Task: estimate the HSE06+D3 result for tetragonal As4CdIn2Si (space group #121).
Answer: energy of formation -0.2 eV per atom

Q: What does r2SCAN meta-GGA give for monoclinic Mg3Ni2O6 (space group #12)?
A: The energy of formation is -2.0 eV per atom.